First-principles data

At the r2SCAN + a Boltzmann size-effect model level, Ta3B4 (Immm) ((011) top surface, current along [100], single crystal with fully diffuse surfaces) (remark: not checked against measurements; its bulk resistivity comes from a calculation that missed its lab check) shows an electrical resistivity as a 5 nm thin film at 295 K of 17.5 μΩ cm, an electrical resistivity as a 10 nm thin film at 295 K of 12.6 μΩ cm and an electrical resistivity as a 20 nm thin film at 295 K of 9.99 μΩ cm.

According to r2SCAN + a Boltzmann size-effect model, tetragonal WB ((101) single crystal, in-plane transport perpendicular to [010], fully diffuse surface scattering (p = 0)) (remark: not checked against measurements; its bulk resistivity comes from a calculation that missed its lab check) has an electrical resistivity as a 5 nm thin film at 295 K of 33.3 μΩ cm, an electrical resistivity as a 10 nm thin film at 295 K of 25.9 μΩ cm and an electrical resistivity as a 20 nm thin film at 295 K of 22.1 μΩ cm.

According to r2SCAN + SOC + a Boltzmann size-effect model, D1a Ni4W (no grain boundaries, completely diffuse surface scattering, orientation average) (remark: not checked against measurements; its bulk resistivity comes from a calculation that missed its lab check) has an electrical resistivity as a 5 nm thin film at 295 K of 45.3 μΩ cm, an electrical resistivity as a 10 nm thin film at 295 K of 38.0 μΩ cm, an electrical resistivity as a 20 nm thin film at 295 K of 34.3 μΩ cm and an electrical resistivity as a 50 nm thin film at 295 K of 32.2 μΩ cm.

At the r2SCAN + a Boltzmann size-effect model level, orthorhombic Nb5B6 (Cmmm) (top-surface normal (111), J in the surface plane, J ⊥ [10-1], single crystal, p = 0, b > a setting) (remark: not checked against measurements; its bulk resistivity comes from a calculation that missed its lab check) shows an electrical resistivity as a 5 nm thin film at 295 K of 22.5 μΩ cm, an electrical resistivity as a 10 nm thin film at 295 K of 17.4 μΩ cm and an electrical resistivity as a 20 nm thin film at 295 K of 14.7 μΩ cm.

At the r2SCAN + a Boltzmann size-effect model level, tetragonal MoB ((100) single crystal, in-plane transport perpendicular to [010], fully diffuse surface scattering (p = 0)) (remark: not checked against measurements; its bulk resistivity comes from a calculation that missed its lab check) shows an electrical resistivity as a 5 nm thin film at 295 K of 30.5 μΩ cm, an electrical resistivity as a 10 nm thin film at 295 K of 23.6 μΩ cm and an electrical resistivity as a 20 nm thin film at 295 K of 19.8 μΩ cm.